We ran r2SCAN shifted to the HSE06 gap+SOC on 12R-lead(II) iodide (space group R-3m, #166) and found that its long-wavelength refractive index is 2.57, its clamped-ion dielectric permittivity ε(∞) is 6.59, its n(589 nm) is 2.98, its optical birefringence (λ → ∞) is 0.088, its double refraction for 589 nm light is 0.266 and its E_onset (direct absorption, α = 1/μm) is 2.12 eV. Experiment gives PbI2 (P-3m1) a refractive index of 2.7 and an electronic permittivity of 5.9 (along c, infrared reflectivity). We ran r2SCAN+rVV10 on Ag2Sn3Br8 (space group C2/m) and found that its average volume per atom is 32 A^3/atom. We ran HSE06 on CH7ClCuN2O6 (space group Pnma) and found that its theoretical band gap Eg is 4.1 eV. We ran r2SCAN on Cr3NiP2 (space group Pmc21, #26) and found that its net magnetic moment μ is 0.2 μB/atom. When Mg3PtIn (space group C2/m, #12) is calculated with r2SCAN, the Drude plasma energy ħΩ_p is 4.88 eV, the RMS Fermi velocity is 8.85 ×10⁵ m/s, the product of resistivity and mean free path is 19.2 ×10⁻¹⁶ Ω m², the smallest principal plasma frequency is 4.13 eV, the maximum plasma frequency is 5.30 eV and the figure of merit ρλ along the optimal transport axis is 15.4 ×10⁻¹⁶ Ω m². We ran r2SCAN+U on Am2TiO4 (space group I4/mmm, #139) and found that its Ti-site Vzz is 1.66 ×10²¹ V/m², its electric field gradient asymmetry η at the titanium nucleus is 0.00, its absolute value of the nuclear quadrupole coupling constant of titanium is 9.93 MHz and its position of the highest-frequency peak in the titanium NQR spectrum is 2.13 MHz. We ran r2SCAN on IrPt2Ag (space group R-3m) and found that its interband ε2 at 0.5 eV is 170, its interband ε2 at 0.75 eV is 123, its interband ε2 at 1 eV is 74, its interband ε2 at 1.25 eV is 39, its interband ε2 at 1.5 eV is 28 and its interband ε2 at 2 eV is 21. When Ba2Mg2Al15 (space group R-3m, #166) is calculated with r2SCAN, the unscreened Drude plasma energy is 4.68 eV, the minimum unscreened plasma energy over polarizations is 4.40 eV, the position of the lowest plasmon resonance is 12.74 eV, the plasmonic figure of merit −ε′/ε″ at 633 nm is 0.86, the solar-weighted absorptance of an optically thick sample is 21 % and the VLT (10 nm film) is 13 %. When CaYPd6 (space group P4/mmm, #123) is calculated with r2SCAN, the reflectivity (450 nm) is 50 %, the reflectivity (550 nm) is 49 %, the reflectivity (633 nm) is 42 % and the reflectivity (650 nm) is 44 %. When IO3 (space group P-1) is calculated with r2SCAN+rVV10 shifted to the HSE06 gap, the refractive index n for 589 nm light polarised nearly normal to the b–c plane is 2.06, the principal refractive index at 589 nm (38° from b) is 2.32 and the RI at 589 nm (46° from the c axis) is 2.45. When ordered Cd0.5Zn0.5Te0.5Se0.5 (space group Cc, #9) is calculated with r2SCAN+rVV10, the electron effective mass m* is 0.11 mₑ. When Sc3CoBi (space group P21/m, #11) is calculated with r2SCAN, the elastic stiffness constant C11 is 103 GPa, the elastic stiffness constant C12 is 58.9 GPa, the elastic stiffness constant C13 is 41.8 GPa, the elastic stiffness constant C22 is 83.8 GPa, the elastic stiffness constant C23 is 45.4 GPa and the elastic stiffness constant C33 is 106 GPa.